DFT results

With PBEsol ΔSCF on r²SCAN geometries, we obtain for a Ti atom (bonded to 2 C at 2.02 Å, 1 F at 2.14 Å and 2 Al at 2.77 to 2.88 Å; bonded to the added F; 2.1 Å into the electrode from the electrode's other outer plane) at interstitial F (4.1 Å into the electrode from the electrode's outer plane) in a stack of monoclinic HfO2(001) sandwiched between Ti3AlC(001) electrodes (remark: atoms' shifts narrowly missed their lab check; one small model of the interface; the stack's own moments are left out) a Ti 2p3/2 BE (vs. E_F, calibrated to one measured line) of 454.65 eV, a ΔE_B(Ti 2p) relative to the electrode-interior average without the defect of 0.06 eV, an initial-state contribution to the Ti 2p core-level shift relative to the mean line position inside the electrode without the defect of 0.02 eV and a Ti 2p BE shift due to core-hole screening, relative to the mean line inside the electrode with the defect absent of 0.04 eV.
With HSE06 ΔSCF on r²SCAN+rVV10 geometries, we obtain for a Ti atom (in C4H13N2OTi; bonded to O and 2 N, and to 2 O of the surface) of the adsorbed product of the step O-Ti(NMe2)3* + H2O → O-Ti(NMe2)2(OH)* + HNMe2 (earlier: Ti(NMe2)4 binds at O-H and loses NMe2 as HNMe2) on amorphous InGaZnO4 surface at a coverage of 6.9 OH per nm² (adsorption density 0.86 nm⁻²) (remark: its lab check passed, but had no case like this; one small patch, and a learned potential made the glass; the surface is metastable, as it has a lower form; its calibration, in a metal, may not carry over; the product may have lower forms; less sure for a transition metal in a compound) a Ti 2p3/2 BE (vs. E_vac of the adsorbate-free surface, one-point calibration to experiment) of 461.60 eV.
Calculations on a surface Ti atom (bonded to 5 O, and to Cl of the adsorbate; 1.6 Å below the adsorbate-free surface's top heavy atom) beside intact adsorbed SiH2Cl2 on hydroxylated anatase TiO2(001), with 4.7 terminal OH per nm² (coverage 0.78 per nm²) with HSE06 ΔSCF on r²SCAN+rVV10 geometries (remark: its lab check passed, but had no case like this; the real surface's full reconstruction is left out; partly dissociated, with a bond stretched by over 18%; its calibration, in a metal, may not carry over; less sure for a transition metal in a compound) yield a Ti 2p3/2 BE (vs. E_vac of the adsorbate-free surface, one-point calibration to experiment) of 463.71 eV.
Calculations on a surface Ti atom (bonded to 5 N, and to C of the adsorbate; 0.1 Å below the adsorbate-free surface's top heavy atom) beside the adsorbed product of the step W(CO)6 → W(CO)5* + CO* on clean (100) surface of TiN (adsorption density 0.86 nm⁻²) with r²SCAN ΔSCF on r²SCAN+rVV10 geometries (remark: its lab check passed, but had no case like this; the program warned about the relaxation's electronic state; its calibration, in a metal, may not carry over; the product may have lower forms) yield a Ti 2p3/2 core-level binding energy relative to E_F (calibrated against one experimental peak) of 454.64 eV.